DFT results

We ran r2SCAN on Y<sub>3</sub>Zn<sub>4</sub>In<sub>2</sub> (C2/m, no. 12) and found that its log moment slope with log volume is -9.62 and its hydrostatic bulk modulus is 69.3 GPa. We ran r2SCAN+rVV10 on C<sub>16</sub>H<sub>23</sub>NO<sub>8</sub> (P1, no. 1) and found that its bulk over shear modulus is 2.42, its longitudinal sound speed is 3.57 km/s, its transverse sound speed is 1.85 km/s, its mean sound speed is 2.07 km/s, its Debye temperature is 302 K and its minimum lattice thermal conductivity is 0.98 W/(m K). We ran r2SCAN on Au<sub>3</sub>Ga (Cmcm, no. 63) and found that its nearest neighbours (Au–Ga) is 2.66 Å. We ran r2SCAN on K<sub>2</sub>MgPb (Cmcm, no. 63) and found that its quadrupole coupling size (Mg) is 17.7 MHz, its highest NQR line (Mg) is 5.29 MHz, its field gradient Vzz (Pb) is 7.55 ×10²¹ V/m² and its field gradient's asymmetry (Pb) is 0.31. We ran r2SCAN on CaMgPtSn (Amm2) and found that its colour CIELAB (L*) is 75, its colour CIELAB (a*) is 2, its colour CIELAB (b*) is 1 and its colour CIELAB (C*) is 3. When KEu(SO<sub>4</sub>)<sub>2</sub>·H<sub>2</sub>O (P2<sub>1</sub>/c, no. 14) is calculated with r2SCAN, the elastic constant (C44) is 27.7 GPa, the elastic constant (C55) is 25.4 GPa, the elastic constant (C66) is 15.3 GPa, the elastic constant (C15) is 3.1 GPa, the elastic constant (C25) is -3.0 GPa and the elastic constant (C35) is 9.4 GPa. When Sr<sub>3</sub>Ga<sub>2</sub>Sn<sub>2</sub> (Immm, no. 71) is calculated with r2SCAN, the formation energy is -0.72 eV/atom. We ran r2SCAN on the 121Sb Mössbauer spectrum of BaSbF7 (P21/c) and found that its isomer shift against InSb (Sb) is 9.95 mm/s, its quadrupole coupling (Sb) is -1.51 mm/s, its field gradient Vzz (Sb) is 3.44 ×10²¹ V/m² and its field gradient's asymmetry (Sb) is 0.82.